Within PET-OMAD-S (machine-learned potential), tetragonal Mg2YSi2 (P4/mmm) is found to have a bulk elastic modulus of 71 GPa.
tetragonal Hf3ScTi4Sb4 (I4mm) was studied in DFT (PBEsol), where its bulk elastic modulus equals 125 GPa.
Within rVV10, monoclinic AuPS2 (Pm) is found to have a bulk elastic modulus of 30 GPa.
Within DFT (PBEsol), rhombohedral SrCaNiGa (R3m) is found to have a bulk elastic modulus of 27 GPa.
Within MACE-MPA-0 (machine-learned potential), tetragonal MgTiGa6 (P4/mmm) is found to have a bulk elastic modulus of 73 GPa.
orthorhombic Na4Li2PSb (Amm2) was studied in DFT (PBEsol), where its bulk elastic modulus equals 23 GPa.
tetragonal Ba2CaSbBr2Cl (P4/mmm) was studied in PET-OMAD-S (machine-learned potential), where its bulk elastic modulus equals 27 GPa.
tetragonal Nb3NiMo4 (P4/mmm) was studied in PET-OMat-S (machine-learned potential), where its bulk elastic modulus equals 211 GPa.
Within PET-MAD-S 1.6 (machine-learned potential), tetragonal CuAsO4 (I-4) is found to have a bulk elastic modulus of 44 GPa.
rhombohedral Bi2ScAlO6 (R3) was studied in PET-OMAD-S (machine-learned potential), where its bulk elastic modulus equals 119 GPa.
Within DFT (PBEsol), cubic RbKZn2F6 (Fm-3m) is found to have a bulk elastic modulus of 80 GPa.
Within DFT-LDA, cubic BaPbMo2O6 (Fm-3m) is found to have a bulk elastic modulus of 220 GPa.
In10PN (P2/m) was studied in PET-OMAD-S (machine-learned potential), where its bulk elastic modulus equals 46 GPa.
cubic BeO2 (Pa-3) was studied in DFT-LDA, where its bulk elastic modulus equals 231 GPa.
MgLaSn2 (P4/mmm) was studied in DFT (PBEsol), where its bulk elastic modulus equals 58 GPa.
Y2ZrNiCu2Al3 (Amm2) was studied in DFT (PBEsol), where its bulk elastic modulus equals 104 GPa.
Within DFT (PBEsol), tetragonal InSbTe2 (P4/mmm) is found to have a bulk elastic modulus of 52 GPa.
Within DFT (PBEsol), Ru2CuAl (Fm-3m) is found to have a bulk elastic modulus of 230 GPa.
Within DFT (PBEsol), tetragonal MgTi2W (P4/mmm) is found to have a bulk elastic modulus of 99 GPa.
Within SevenNet-l3i5+D3(BJ) (machine-learned potential), tetragonal BaCaPF (P4/nmm) is found to have a bulk elastic modulus of 36 GPa.
cubic ZrFeCo4 (F-43m) was studied in MACE-MPA-0 (machine-learned potential), where its bulk elastic modulus equals 193 GPa.
tetragonal NaAgPo (P4/nmm) was studied in PET-MAD-S 1.6 (machine-learned potential), where its bulk elastic modulus equals 27 GPa.
rhombohedral Ca4SiGe (R-3m) was studied in DFT (PBEsol), where its bulk elastic modulus equals 38 GPa.
Within PET-OMAD-S (machine-learned potential), rhombohedral MgTe (R3m) is found to have a bulk elastic modulus of 38 GPa.
Within AM05, TlInBi2S4 (R-3m) (1 + 1 superlattice) is found to have a bulk elastic modulus of 46 GPa.
Within PET-OMAD-S (machine-learned potential), cubic MgCd3S4 (P-43m) is found to have a bulk elastic modulus of 59 GPa.
tetragonal ScAg2Si2 (I4/mmm) was studied in r2SCAN meta-GGA, where its bulk elastic modulus equals 110 GPa.
Within DFT (PBEsol), trigonal InBNP (P3m1) is found to have a bulk elastic modulus of 136 GPa.
Within DFT (PBEsol), BaTiN2 (P4/nmm) is found to have a bulk elastic modulus of 114 GPa.
Within PET-MAD-S 1.6 (machine-learned potential), tetragonal Ta5MoPt2 (P-4m2) is found to have a bulk elastic modulus of 195 GPa.
trigonal RbK2I3 (P-3m1) was studied in DFT (PBEsol), where its bulk elastic modulus equals 12 GPa.
tetragonal CsLiSe (P4/nmm) was studied in DFT-LDA, where its bulk elastic modulus equals 25 GPa.